DFT results

At the GGA-PBEsol level, random substitution of nickel by aluminum in NiAl in Pm-3m, #221 (11.8 per 100 lattice sites, or 24% of the Ni sites) (remark: a cell changed shape, which a film might not allow) shows a minimum Ni–Ni nearest-neighbor distance of 2.60 Å, a d_min(Ni–Al) of 2.35 Å and a minimum Al–Al nearest-neighbor distance of 2.52 Å.

According to r²SCAN+rVV10//rev-vdW-DF2, adsorbed layer of F atoms on Si/Ti-terminated Ti5Si3(0001) (1.44 nm² cell) (remark: not checked against measurements; the surface itself rearranges; at best metastable in rev-vdW-DF2; run without spin, with rev-vdW-DF2's change with spin added; the program warned about an electronic state; may be far too high, as forms that rebuild the surface were set aside) has an E_form per adsorbate (mean, 18.1 nm⁻², F2(g) reference) of -3.96 eV.

At the r²SCAN-D4//ωB97X-D3(BJ) level, gaseous Si(tBu)F3 (name: (tert-butyl)trifluorosilane) (remark: not checked against measurements) shows an IE_v of 10.47 eV and an adiabatic ionization energy of 9.49 eV.

At the r²SCAN + T-matrix and Boltzmann transport level, Se at a substitutional site in diamond cubic Si in Fd-3m, #227 (charge +2, no free-carrier scattering, 1e20 defects/cm³) (remark: this method missed its lab check on dopants that give free carriers) shows a mean inverse phonon lifetime at 1 THz from defect-induced force-constant changes alone of 0.023 ns⁻¹, a mean inverse phonon lifetime at 1.5 THz from defect-induced force-constant changes alone of 0.13 ns⁻¹, a mean inverse phonon lifetime at 2 THz from defect-induced force-constant changes alone of 0.47 ns⁻¹, a mean inverse phonon lifetime at 3 THz from defect-induced force-constant changes alone of 3.8 ns⁻¹, a mean inverse phonon lifetime at 4 THz from defect-induced force-constant changes alone of 31 ns⁻¹ and a mean inverse phonon lifetime at 6 THz from defect-induced force-constant changes alone of 22 ns⁻¹.